Calculations on Ni3Ir3Ge2Si2 in Cm, #8 with DFT (PBEsol) yield a formation energy of -0.3 eV/atom. With r2SCAN meta-GGA, we obtain for NbCo4Al3 in P4/mmm a formation energy of -0.4 eV/atom.